Calculated properties

According to r²SCAN+rVV10, trigonal ZrTe₂(0001) on top of tetragonal SnO₂(110) (remark: this method failed a lab check: work of separation) has an interface separation energy of 0.407 J/m2.
According to r²SCAN+rVV10 with HSE06 band edges, chalcopyrite AgInTe₂(001)/cubic PbTe(100) has a valence band offset (film relative to the substrate) of -0.900 eV and a conduction band offset (film relative to the substrate) of -0.488 eV.
According to r²SCAN+rVV10 with HSE06 band edges, orthorhombic MoO₃(100)/trigonal CaMg₂As₂(0001) has a valence band offset (film relative to the substrate) of -2.57 eV and a conduction band offset (film relative to the substrate) of -1.21 eV.
According to r²SCAN with HSE06 band edges, Ho in contact with InAlP₂(001) (remark: this method failed a lab check: a barrier's change between two contacts on one III–V crystal; this method failed a lab check: a barrier's change between two nitrides or other such compounds on Si or Ge; 4f levels left out) has an n-type Schottky barrier height of 0.490 eV and a p-type Schottky barrier height of 1.74 eV.
According to HSE06 + spin-orbit coupling, Si0.125Ge0.875/Al0.75Ga0.25As on GaAs(110) has a valence band offset (first layer relative to the second layer) of 1.02 eV, a theoretical band gap of the first layer of 0.764 eV and a theoretical band gap of the second layer of 1.95 eV.
According to r²SCAN+rVV10 with HSE06 band edges, cubic Na₂S(111)/SnSe(100) [Pnma] has a valence band offset (film relative to the substrate) of -1.25 eV and a conduction band offset (film relative to the substrate) of 1.35 eV.
According to r²SCAN+rVV10, cubic CsF(100) on top of orthorhombic Zn₂SnO₄(001) [spinel (100)] has an interface separation energy of 1.08 J/m2 and a shortest interfacial contact distance of 2.00 Å.
According to r²SCAN+rVV10 with HSE06 band edges, cubic MgS(100)/cubic La₂Hf₂O₇(110) has a valence band offset (film relative to the substrate) of 1.95 eV and a conduction band offset (film relative to the substrate) of -0.120 eV.
At the a dielectric-dependent hybrid + spin-orbit coupling level, the CaGe0.5Zr0.5O3/Sr0.5Ba0.5TiO3 heterojunction, strained to CaGe0.5Zr0.5O3 (001) shows a valence band offset (first layer relative to the second layer) of -0.895 eV, a theoretical band gap of the first layer of 6.66 eV and a theoretical band gap of the second layer of 3.30 eV.
At the r²SCAN+rVV10 level, cubic SrO(100) on top of monoclinic As₂Te₃(001), fit 2 shows an interface separation energy of 0.471 J/m2, a shortest interfacial contact distance of 1.80 Å and an interfacial dipole of -1.64 eV.
According to r²SCAN+rVV10, cubic ScSb(100) on top of MAX-phase Ti₂AlN(0001) has an interface separation energy of 2.85 J/m2, a shortest interfacial contact distance of 2.71 Å and a work function difference (film minus the substrate) of -0.598 eV.
At the r²SCAN level, Ti₂AlC in contact with CdSe(0001) shows a specific interface energy γi of -0.717 J/m2.
At the HSE06 + spin-orbit coupling level, the Mg₀.₈₁₂₅Hg₀.₁₈₇₅S/MgSe₀.₆₂₅S₀.₃₇₅ heterojunction, strained to Zn₀.₆₂₅Cd₀.₃₇₅Se (001) shows a conduction band offset (second layer relative to the first layer) of 0.692 eV, a valence band offset (first layer relative to the second layer) of -0.0473 eV, a theoretical band gap of the first layer of 3.10 eV and a theoretical band gap of the second layer of 3.74 eV.
At the HSE06 + spin-orbit coupling level, the Ga₀.₅In₀.₅As/Al₀.₂₅Ga₀.₇₅As₀.₄₃₇₅Sb₀.₅₆₂₅ heterojunction, strained to InP (001) shows a conduction band offset (second layer relative to the first layer) of 0.720 eV, a valence band offset (first layer relative to the second layer) of -0.332 eV, a theoretical band gap of the first layer of 0.652 eV and a theoretical band gap of the second layer of 1.04 eV.
According to r²SCAN+rVV10, rhombohedral CdCl₂(0001) on top of zinc-blende BeTe(110) has an interface separation energy of 0.149 J/m2, a shortest interfacial contact distance of 3.62 Å and an interfacial dipole of 0.0235 eV.
At the r²SCAN+rVV10 with HSE06 band edges level, zinc-blende ZnTe(100)/monoclinic NdSe₂(100) (remark: 4f levels left out) shows a valence band offset (film relative to the substrate) of 0.428 eV and a conduction band offset (film relative to the substrate) of 2.02 eV.
At the r²SCAN+rVV10 with HSE06 band edges level, P4/mmm CoPt(001) on P-3m1 ZrS2(0001) (remark: this method failed a lab check: a barrier's change between two metals on one substrate) shows an n-type Schottky barrier height of 0.204 eV and a p-type Schottky barrier height of 1.47 eV.
At the r²SCAN+rVV10 level, Pt(111) on HfO2(001) (baddeleyite structure) shows an interface distance d_int of 1.74 Å.
At the r²SCAN level, a tetragonal Ti₃P(111) slab in P4₂/n, tetragonal shows a specific surface energy of 2.15 J/m2.
According to r²SCAN+rVV10 with HSE06 band edges, rhombohedral ZnPtF₆(011̄2)/hexagonal WS₂(0001) has a valence band offset (film relative to the substrate) of -3.56 eV and a conduction band offset (film relative to the substrate) of -0.801 eV.
According to r²SCAN+rVV10, the Re(0001)/single-layer WSe₂ contact has an ideal work of separation (unrelaxed) of 1.15 J/m2, a vertical distance between the monolayer and the surface of 2.58 Å, a contact work function of 5.08 eV and a vacuum level change (sheet-covered minus bare surface) of -0.924 eV.
At the r²SCAN+rVV10 level, bcc Cs(110) on top of hexagonal V₂AlC(0001), fit 2 shows an interface separation energy of 0.995 J/m2, a shortest interfacial contact distance of 3.30 Å and a work function difference (film minus the substrate) of -2.74 eV.
According to r²SCAN, tetragonal DyRu₂Si₂ in I4/mmm, tetragonal has a mass per unit volume of 8.49 g cm⁻³, an energy above the convex hull of competing phases of -171 meV atom⁻¹ and a Fermi-level density of states of 0.42 per eV per atom.
At the r²SCAN+rVV10 level, Im-3m Mo(110) on R-3m CdCl2(0001), fit 2 (remark: this method failed a lab check: work of separation) shows an interface separation energy of 0.840 J/m2.